[HSE06 hybrid DFT] Pt5Pd (Cmmm, No. 65), +4.5% shear strain between [001] and [100] (remark: without LO-TO splitting): highest-frequency Γ mode without LO–TO splitting = 213 cm⁻¹
[MS0] WIr (Cmmm, No. 65): DOS near E_F (about ±0.2 eV) = 0.677 states/eV per atom, Fermi velocity averaged over the Fermi surface = 4.621 10⁵ m/s
[HSE06 hybrid DFT] RbNaTeBr6 (P312, No. 149): conduction-band effective mass = 1.46 m0
[r2SCAN meta-GGA] ordered Mg0.25Zn0.75S0.25Te0.25Se0.5 (Pmm2, No. 25) (remark: doubtful): hole eff. mass (directional harmonic avg.) = 0.576 m0
[r2SCAN meta-GGA] PbGe2Si2 (R3m, No. 160): minimum optical phonon frequency ω_min at the Γ point (imaginary modes negative) = 33.13 cm⁻¹
[EAM (force field)] ZrTaPt (P4/nmm, No. 129) (remark: doubtful: it relaxed to a cell whose proportions differ from the given one's by over 8%; without LO-TO splitting): highest-frequency Γ mode without LO–TO splitting = 187 cm⁻¹
[r2SCAN meta-GGA] LiSn2I5 (C2, No. 5), -1% uniaxial strain along [100] (remark: without LO-TO splitting): highest-frequency Γ mode without LO–TO splitting = 217 cm⁻¹
[r2SCAN meta-GGA] Mg2PN3 (Cmc2_1, No. 36), +1% biaxial strain in the (100) plane: total (electronic + ionic) dielectric constant = 9.4
[HSE06 hybrid DFT] Co2FeAl (P4/mmm, No. 123): bulk modulus = 146 GPa
[BLYP] NaBaScWO6 (F-43m): calculated band gap = 2.39 eV
[rVV10] alpha-selenium(IV) oxide, -2% biaxial strain in the (001) plane: strain energy per atom = 2.508 meV/atom, direction-averaged in-plane stress σ_ip (positive for tension) = -1.415 GPa
[HISS] HfPt (P4/nmm, No. 129): calculated band gap = 0.00 eV